DFT results

crystal & system & functional & remark & result \\
\hline
arsenic replacing one molybdenum atom 0.1 Å below the tetragonal MoSi2(110) surface terminated by molybdenum and silicon & As displaced from the lattice site after relaxation & rev-vdW-DF2 & this method missed its lab check on pure metals; metastable, as the impurity lies lower away from the site & ΔE for host + AsH3(g) → host with As in place of one Mo + 3/2 H2(g) + Mo(s) 0.17 eV; segregation energy relative to the equivalent site 4.6 Å below the surface (negative if this site is favored) -3.94 eV \\
Ag-for-Ta substitution in amorphous Ta50Si20N30 & mean of the per-site values & r2SCAN meta-GGA & not checked against measurements; a learned potential made the glass & formation energy of the substitutional atom, bulk Ag and Ta references 2.35 eV \\
MnP-type RhSi(011) slab in which one Rh atom 0.5 Å below the Si-terminated surface is replaced by Ti & lattice parameters b < a < c & RPBE on rescaled rev-vdW-DF2 geometries & the same calculation in rev-vdW-DF2 missed its lab check on pure metals & energy to replace one rhodium atom with titanium using the elemental solids as reservoirs 1.11 eV; segregation energy relative to the equivalent site 3.3 Å below the surface (negative if this site is favored) 0.25 eV \\
Ir-for-Ni substitution in amorphous Ni50Ta50 & mean of the per-site values & PBEsol on r2SCAN geometries & not checked against measurements; a learned potential made the glass; only 2 sites gave a value & formation energy of the substitutional atom, bulk Ir and Ni references -0.43 eV \\
single copper solute atom on a substitutional site 4.6 Å below the (100) surface of molybdenum & - & BEEF-vdW on rescaled rev-vdW-DF2 geometries & the same calculation in rev-vdW-DF2 missed its lab check on pure metals & energy to replace one molybdenum atom with copper using the elemental solids as reservoirs 1.30 eV \\
Si-terminated (021) surface of C49-TiSi2 containing one N-on-Ti point defect at a depth of 4.5 Å & axes a < c < b, N relaxes off the site & BEEF-vdW on rescaled rev-vdW-DF2 geometries & the same calculation in rev-vdW-DF2 missed its lab check on pure metals; the real surface would probably be partly covered by its own adatoms & ΔE for host + NH3(g) → host with N in place of one Ti + 3/2 H2(g) + Ti(s) 3.97 eV \\
O in place of one Si atom 3.8 Å below the Co/Si-terminated CoSi2(110) surface & O relaxes off the site & rev-vdW-DF2 & this method missed its lab check on pure metals & reaction energy for substituting O for Si, consuming H2O(g) and releasing H2(g) and Si(s) 2.76 eV \\
single Ge_Al defect 2.3 Å beneath the Al-terminated (001) surface of θ-CuAl2 & - & RPBE on rescaled rev-vdW-DF2 geometries & the same calculation in rev-vdW-DF2 missed its lab check on pure metals & energy to replace one aluminum atom with germanium using the elemental solids as reservoirs 0.54 eV \\